Calculated properties

r2SCAN+rVV10 run on a bilayer of SnSSe (Se-Sn-S from the bottom) on ZrSe2 midway between AbC AcB and AbC BaC stacking, sites lettered from the bottom, anions in capitals, strained to a common lattice (remark: not checked against measurements) finished: stacking energy ΔE_stack relative to the AbC AcB registry = 21.68 meV per unit cell, vertical distance between the nearest atomic planes of adjacent layers = 3.264 Å, potential step (top vacuum minus bottom vacuum) = -265.9 mV
rev-vdW-DF2 run on an antiparallel bilayer of CdI2-type ZnBr2 on HfSe2 in AbC CbA stacking, sites lettered from the bottom, anions in capitals, strained to a common lattice (remark: not checked against measurements; sensitive to the choice of valence shells) finished: stacking energy ΔE_stack relative to the AbC AcB registry = 64.05 meV per unit cell, vertical distance between the nearest atomic planes of adjacent layers = 3.736 Å
r2SCAN+rVV10 run on bilayer of BiTeI (Te-Bi-I from the bottom) in AbC BaC stacking, stacking order: bottom → top, anions: uppercase (remark: not checked against measurements) finished: stacking energy ΔE_stack relative to the AbC AcB registry = -1.50 meV per unit cell, potential step (top vacuum minus bottom vacuum) = -820.2 mV, electron transfer from the bottom layer to the top layer = 1.79 ×10¹² cm⁻²